First-principles data

Crystal  Theory  Formation energy relative to the convex hull [meV per atom]  Theoretical density [g/cm^3]  observed
Tutton salt Cs2Mn(SO4)2·6H2O  r2SCAN+U  0.0  2.78  density 2.7375 g/cm³ (Tutton salt, 293 K)